crystal & symmetry & case & theory & remark & result & observed \\
\hline
monoclinic Mo3Al8 & No. 12 & neutral molybdenum monovacancy (V_Mo) (12-fold site), supercell of 33 atoms, under aluminum-rich conditions & PBEsol & - & E_f 0.84 eV & - \\
RuO2 & - & (100) film, about 9 Å thick, with S for the outermost O & LDA & - & DOS within ~0.2 eV of EF 0.694 states/eV per atom & - \\
(1 0 0) tetragonal RuAl2 surface & No. 139 & 9.5 Å thin film & MACE-MPA-0+D3(BJ) (machine-learned potential) & - & specific surface energy 2.75 J/m2 & - \\
(1 0 0) tetragonal NaZnP surface & No. 129 & 6.0 Å thin film & HSEsol & - & calculated energy gap 1.10 eV & - \\
SnGeSTe & R3m & (11-20) surface, 8.2 Å film & LDA & - & ionization potential 4.91 eV & - \\
(0 1 0) monoclinic hafnium dioxide surface & - & 10.3 Å thin film & PBE & - & electron affinity (EA) 1.61 eV & HfO2 (phase not stated): electron affinity = 2.7 eV \\
monoclinic WMo2S3Se3 & No. 8 & - & PBE+D3(BJ) & doubtful & electron effective mass 0.60 m₀ & - \\
Sb2Se3 & Pnma & sheet, 1 layer & PBE+D3(BJ) & - & electron affinity (EA) 4.36 eV & Sb2Se3 (Pnma): electron affinity = 4.15 eV \\
rhombohedral MgSc & No. 166 & neutral magnesium monovacancy (V_Mg), supercell of 32 atoms, under scandium-rich conditions & LDA & doubtful: it includes the strain energy of another functional's geometry & E_f 1.76 eV & - \\
orthorhombic Sc5InN6 & No. 65 & neutral nitrogen monovacancy (V_N) (site 4 of 4), vs. pure elements, 24 atoms/cell & r2SCAN & doubtful: it includes the strain energy of another functional's geometry & E_f 2.60 eV & - \\
monoclinic Al2B3N5 & No. 5 & neutral nitrogen monovacancy (V_N) (site 2 of 3), 30 atoms per supercell & PBE & - & total magnetization of the cell 0.999 Bohr magnetons; maximum local spin moment 0.181 Bohr magnetons & - \\
(1 0 0) monoclinic IrCoGeSi surface & No. 4 & 4.6 Å thin film & r2SCAN & - & DOS within ~0.2 eV of EF 0.490 states/eV per atom & - \\
hexagonal Ga2TeSe & No. 187 & neutral gallium-on-selenium antisite defect (Ga_Se), 32 atoms per supercell & PBE+D3(BJ) & - & average displacement of first-nearest-neighbor atoms away from the defect site -0.074 Å; largest displacement magnitude among host-lattice atoms 0.167 Å & - \\
Si4H & - & nanosheet, chlorine replacing the outermost hydrogen & PBEsol & - & electron affinity (EA) 4.95 eV & - \\
InGa2N3 & P3m1 & O substituting for N (site 2 of 6), 1 in 18 & PBE & - & lattice parameter along the a axis 3.344 Å; unit-cell edge length c 16.48 Å; average distance from the impurity site to the 4 nearest atoms 2.106 Å; relative change in volume per atom 1.015 % & - \\
Li3Sb & Fm-3m & (110) surface, 9.2 Å film & HSE06@PBE & - & calculated energy gap 1.40 eV & bulk Li3Sb (β, Fm-3m): band gap = 1.25 eV \\
(1 1 0) tetragonal CsRbCl2 surface & No. 123 & 10.1 Å thin film & PBEsol & - & average nearest-neighbor distance ⟨dNN⟩ 3.301 Å; extent of the slab's atomic coordinates along the surface normal 6.863 Å; minimum interatomic distance 3.236 Å & - \\
(0 1 0) monoclinic NiAgCu2 surface & No. 11 & 7.9 Å thin film & BLYP & doubtful & DOS within ~0.2 eV of EF 0.497 states/eV per atom & - \\
(1 0 0) orthorhombic InAlN2 surface & No. 33 & 5.7 Å thin film & LDA & - & electron affinity (EA) 4.31 eV & - \\
orthorhombic MoAl2 & No. 65 & - & LDA & doubtful: it includes the strain energy of another functional's geometry & heat of formation -0.16 eV atom⁻¹ & - \\
tetragonal ZnBi2O6 & No. 136 & - & PET-OMat-S (machine-learned potential) & - & cell volume per atom 13.6 Å³ per atom & - \\
tetragonal FeNi2 & No. 139 & - & PBE & - & DOS within ~0.2 eV of EF 0.824 states/eV per atom; ⟨vF⟩ 3.626 10⁵ m/s; spin polarisation in the vicinity of the Fermi level -58.66 %; G_VRH 86.96 GPa; Young's modulus (Voigt–Reuss–Hill average) 226.3 GPa; C11 342.5 GPa & - \\
(0 0 1) orthorhombic Pb3SSe2 surface & No. 71 & 12.8 Å thin film & revTPSS & - & electron affinity (EA) 3.67 eV & - \\
tetragonal CoAgCu & No. 107 & - & EAM (force field) & - & cell volume per atom 13.7 Å³ per atom & - \\